When Si–H bond oxidation in Si(OH)F2-H by aqueous peracetic acid (PAA) (pathway other than the lowest located, oxidation via two or more elementary steps, 3 additional waters treated explicitly, 1 molar etchant) is calculated with DLPNO-CCSD(T)/CBS//B3LYP-D4 plus ωB97M-V/SMD solvation (remark: this method missed its lab check), the ΔG‡ at 25 °C (maximum rise in G from the reactants or any prior minimum) is 79.6 kJ mol⁻¹.

When 3C-SiC:Sb (F-43m, 0.926% of Si sites, [Sb] = 4.5×10²⁰ cm⁻³) (periodic neutral impurities, r2SCAN lattice of the undoped host, spin-orbit coupling neglected) is calculated with LAK on r²SCAN geometries (remark: not checked against measurements), the ratio of doped to pristine band group velocity at the Fermi level, with supercell folding corrected for is 1, the spectral weight of the unfolded band at the Fermi surface is 99 %, the Sb band character at EF is 3.4 % and the projected weight of the undoped band on the atom to be replaced, at the Fermi surface is 0.7 %.